DFT results

Crystal & Functional & Remark & log10 of the rate constant of the forward reaction in s⁻¹ at 200 °C & log10 of the rate constant of the forward reaction in s⁻¹ at 300 °C & log10 of the rate constant of the forward reaction in s⁻¹ at 400 °C & log10 of the reverse reaction rate per site in s⁻¹ at unit coverages and 300 °C \\
\hline
the reaction CCCHCHO* → CCCHCO* + H* on Rh(100) & harmonic transition-state theory on r2SCAN+rVV10//rev-vdW-DF2 & the same calculation in rev-vdW-DF2 missed its lab check on barriers & 8.2 & 9.1 & 9.8 & 6.7 \\